Calculated properties

[r²SCAN] ML α-In2Se3, at +2% biaxial strain, in a form with sixfold metals and the middle anion off-centre, on the polar form's lattice (remark: not checked against measurements): ΔE relative to the polar phase = 101.47 meV per 5-atom cell
[PBE0-D3(BJ)//ωB97X-D3(BJ)] gas-phase protolysis Ni(CH2CHCH2)Cp + HBr → NiCpBr + CH3CHCH2 (remark: the same calculation in ωB97M-V missed its lab check on activation energies): activation enthalpy ΔH‡ at 298 K for the triplet pathway from isolated reactants = 55.0 kJ/mol
[r²SCAN+rVV10] rs-AlN with 4.17 cation% B and 4.17 cation% Lu, no applied stress, one SQS realization with cell contents Al44B2Lu2N48 (remark: not checked against measurements): cell length a = 4.081 Å
[HISS + transition-state theory with a kT/h prefactor] oxygen vacancy (V_O) in the vicinity of the GeO2/Ge(001) interface, 1.9 Å into the amorphous GeO2 from interface 1, total charge 0, reaction: Ge-Ge + H2O → Ge-OH + H-Ge (remark: one path at one site in one model; may include a change elsewhere in the stack; more than one step, with one saddle converged; not checked against measurements): log10 of the ZPE-corrected forward rate constant in s⁻¹ at 125 °C = -10.9, log10 of the ZPE-corrected forward rate constant in s⁻¹ at 400 °C = -1.0
[HSE06 ΔSCF on r²SCAN geometries] a-In-Zn-O (cation ratio In:Zn = 1:2), Zn atom (neighbours O at 1.95, 2.03, 2.03 and 2.09 Å; nearest metal Zn at 2.86 Å; 3.27 Å from the defect) at an O vacancy (charge +2; the missing O was bonded to 1 In and 3 Zn; nearest metals Zn at 1.6 Å, Zn at 2.2 Å, Zn at 2.2 Å, In at 3.2 Å and In at 3.3 Å) (remark: not checked against measurements; a learned potential made the glass; includes a lasting rearrangement of the glass; without the cell's charged background, about 0.2 eV higher per unit of positive charge): XPS chemical shift ΔEb of the Zn 2p level relative to its mean in the defect-free film = 0.37 eV
[HSE06 at r²SCAN's lattice] ZrSiO4 (I41/amd), P_Si-H_i complex, charge state -2, C1 symmetry (remark: the structure may be metastable in r2SCAN): H-P bond distance at the defect site = 1.379 Å
[PBEsol on HSE06 geometries] sapphire (Al2O3), C_Al-Mg_Al complex, charge +1, spin 1/2, about C1 symmetry, nucleus: C with 3 O at 1.29 to 1.30 Å, part of the defect, 2.85 Å from the atom with the most spin: A_iso(¹³C) = -0.22 MHz, dipolar part of the ¹³C hyperfine interaction, (A∥ − A_iso)/2 = 0.63 MHz, net spin within the atom's Voronoi cell = 0.000 electrons
[r²SCAN+rVV10] SiO2(101) (α-cristobalite, 4.9 single silanols/nm²), band of the symmetric O-C stretch of CH bonded to two O (one mode per cell) at the reacting site after the step O-Ru(C5H5)* + HCOOH → O-Ru(O2CH)* + CpH (earlier: RuCp2 binds at O-H and loses Cp as CpH), 1.6 nm² per periodic cell (remark: not checked against measurements; the product may have lower forms): IR intensity per cell with the field normal to the surface = 14 km/mol
[r²SCAN+rVV10] polar o-ZrO2 co-doped on the cation sublattice with La (6.25%) and Nb (6.25%), uniform cation-plane-crossing switching path through Pbcm (oxygen crosses), (001) film, ε_biax = -2%, one quasirandom Zr28La2Nb2O64 cell (remark: not checked against measurements): activation barrier for ferroelectric switching = 100.6 meV per formula unit, energy of the switched state relative to the initial state, with the dopant sites unchanged = 1.3 meV per formula unit, half the switched polarization along c = 65.8 μC/cm²
[LDA] parallel bilayer of GaSe-type InS on ZrSe2 midway between AbC AbbA and AbC BccB stacking, registry given bottom first, anions in caps, strained to a shared lattice constant a (remark: not checked against measurements): energy relative to AbC AbbA stacking = 31.05 meV per unit cell, vertical separation between the closest atomic planes of neighboring layers = 2.985 Å, electrostatic potential difference (vacuum above minus vacuum below) = 6.6 mV
[RPBE//rev-vdW-DF2] reaction H2* → 2 H* on Si-terminated IrSi(011) (axes b < a < c) precovered with 15.3 Si per nm², slab cell with a surface area of 1.57 nm² (remark: not checked against measurements; a stray imaginary mode, so a lower structure may lie near; the surface itself rearranges; the layer is metastable): reaction energy with each species adsorbed separately = -1.40 eV
[G0W0@ωB97X-D3(BJ)//ωB97X-D3(BJ)] gaseous Ti(OMe)3, name: trimethoxotitanium (remark: not checked against measurements): ionisation energy of occupied level 7, counted from the highest, degenerate levels grouped = 15.5 eV, ionisation energy of occupied level 8, counted from the highest, degenerate levels grouped = 21.8 eV, ionisation energy of occupied level 9, counted from the highest, degenerate levels grouped = 30.0 eV
[HSE06] rock-salt PbSe, Ti_Pb (remark: this charge state isn't settled): closest titanium–selenium distance, charge state +2 = 2.57 Å, distance of the Ti atom from the lattice site, charge +2 = 0.01 Å, closest titanium–selenium distance, charge state +1 = 2.62 Å, distance of the Ti atom from the lattice site, charge +1 = 0.00 Å
[r²SCAN molecular dynamics] pristine RuO2(110), recoil ejection of O from the surface, T = 0 K, cell area A = 1.18 nm², E_recoil = 6.021 eV, outward and ⊥ surface, outermost O bound to 2 substrate Ru atoms, single trajectory: magnetisation integrated within the O's atomic spheres at t = 6.6 fs = 0.37 Bohr magnetons, magnetisation integrated within the O's atomic spheres at t = 14.87 fs = 0.91 Bohr magnetons, magnetisation integrated within the O's atomic spheres at t = 26.24 fs = 1.14 Bohr magnetons, magnetisation integrated within the O's atomic spheres at t = 39.36 fs = 1.35 Bohr magnetons, magnetisation integrated within the O's atomic spheres at t = 60.36 fs = 1.47 Bohr magnetons
[HSE06 on r²SCAN+rVV10 geometries] wz-GaN with a cation-site Nd concentration of 25%, no applied stress, one SQS realization with cell contents Ga36Nd12N48 (remark: this method missed its lab check; 4f levels left out): theoretical energy gap (counting any defect levels) = 2.7 eV
[HSE06] monoclinic HfO2 (P21/c), Si_Hf-V_O complex, O site type: 3 × Hf at mean 2.08 Å, spin polarization 0 μB at q = +2 and 1 μB at q = +1 (remark: one charge is never the lowest (negative U); such barriers missed their lab check, and real ones can be far lower): Eb (Marcus), electron capture, q = +2 = 0.00 eV